| Compound | Symmetry | Functional | Result |
|---|---|---|---|
| tetragonal Ca₂MgNSn | P4/mmm | r2SCAN+D3(BJ) | formation enthalpy -0.88 eV/atom |
| cubic Al₄NiSc₃ | Im-3m | LDA | volume per atom 16.7 Å³/atom |